DFT results

Calculations on K$_3$IrO$_5$ (No. 12) with r²SCAN yield a density of 4.20 g/cm³, an energy above competing phases of -42 meV/atom and a cohesive energy of 3.98 eV/atom.